First-principles data

At the SevenNet-l3i5 (machine-learned potential) level, Sn substituting for Mg (14-fold site) in Mg5PdAl (P4/mmm) (1 in 20) shows a substitution energy of 0.04 eV.
According to HSE12, the (11-20) surface of VTa2NbC4 (R-3m) (7.7 Å film) has a work function φ of 3.85 eV.
According to DFT-PBEsol, K4CoP2 (R-3m) has a unit-cell parameter a of 5.523 Å, a unit-cell edge length c of 25.69 Å, a density of 2.035 g/cm³, an average nearest-neighbor distance of 2.808 Å and a mean nearest-neighbour (NN) distance of cobalt for a coordination number of 2 of 2.124 Å.
At the DFT-PBEsol level, a (100) slab of Sr2InAs2 (Cmc21) (film 8.6 angstroms in thickness) shows an ionisation energy of 3.73 eV.
According to DFT-r2SCAN, Ti3MoC3N (R3m) has a N(E) within ~0.4 eV of E_F of 0.350 states/eV per atom.
At the DFT-r2SCAN level, Mn2FeInN (P4/mmm) shows a N(E) within ~0.4 eV of E_F of 0.593 states/eV per atom, a near-E_F spin polarization of -42.98 % and a largest atomic spin magnetic moment of 3.275 Bohr magnetons.
According to DFT-HSE06, a (010) slab of NbPdSi (Pnma) (film 9.4 angstroms in thickness) has a work function φ of 4.38 eV.
According to DFT-HSE06, L10 NiMn (P4/mmm) has a magnetic moment per atom of 2.50 Bohr magnetons per atom.
According to BEEF-vdW, the (110) surface of ZrIrNiAl (F-43m) (8.8 Å film) has a work function φ of 4.23 eV.
At the GAM level, neutral Cu in an interstitial position in FeAs2O (Pmc21) (32-site supercell, all Δμ = 0 relative to the elemental phases) (remark: doubtful: it includes the strain energy of another functional's geometry) shows an E_f of 1.46 eV.
At the rVV10 level, a sheet of BiAsSe3 (R3m) (1 ML) shows a heat of formation of -0.14 eV atom⁻¹.
At the PET-OMAD-S (machine-learned potential) level, Zn substituting for Ge in La3Al4Ge2 (C2/m) (1 of 6 replaced) shows a substitution energy of 0.72 eV.
According to SevenNet-0+D3(BJ) (machine-learned potential), Ba2CdZnO2S2 (P3m1) has a minimum optical phonon frequency ω_min at the Γ point (imaginary modes negative) of 47.40 cm^-1.
According to DFT (LDA), a (101) slab of Zr5MnSb2 (I4/mcm) (film 12.2 angstroms in thickness) has a magnetic moment per atom of 0.06 Bohr magnetons per atom.
At the DFT-r2SCAN level, RuWO5 (Pmma) shows a unit-cell parameter a of 6.874 Å, a length of lattice vector b of 3.731 Å and a unit-cell edge length c of 6.209 Å.
According to MS-PBEl, V4Fe5Ga (P4/mmm) (remark: doubtful: it includes the strain energy of another functional's geometry) has a heat of formation of -0.20 eV atom⁻¹.
According to DFT-PBEsol, Al2Ge2O7 (Fd-3m) (remark: doubtful) has a direction-averaged hole mass m_h (harmonic mean) of 0.897 mₑ.
At the DFT (LDA) level, a sheet of VSe2 (R3m) (2 layers) shows a computed E_gap of 0.00 eV.
According to DFT-HSE06, a neutral Al interstitial in LaAl2Si2 (P-3m1) (45-atom simulation cell) has a N(E) within ~0.4 eV of E_F of 0.278 states/eV per atom.
At the DFT (LDA) level, a (100) slab of TiNb4 (C2/m) (film 13.4 angstroms in thickness) shows a N(E) within ~0.2 eV of E_F of 1.413 states/eV per atom.
According to DFT-r2SCAN, Nb substituting for W (site 1 of 5) in ordered WGe0.2Si1.8 (I4mm) (20% Nb doping) has a unit-cell parameter a of 3.232 Å, a unit-cell edge length c of 39.64 Å, an average bond length at the dopant site (10 nearest neighbors) of 2.667 Å and a ΔV_atom/V_atom of 1.606 %.
According to DFT (LDA), a neutral Sb vacancy (site 1 of 3) in InGa6As4Sb3 (P1) (28-site supercell, all Δμ = 0 relative to the elemental phases) (remark: doubtful: it includes the strain energy of another functional's geometry) has an E_f of 2.83 eV.
According to vdW-DF, a neutral Ir vacancy (site 2 of 3) in La2Ir4CuGa3 (P-4m2) (30-atom simulation cell) has a N(E) within ~0.4 eV of E_F of 0.489 states/eV per atom.
At the vdW-DF3-opt1 level, ZnCdSn2As4 (P1) (remark: doubtful: it includes the strain energy of another functional's geometry) shows a heat of formation of -0.11 eV atom⁻¹.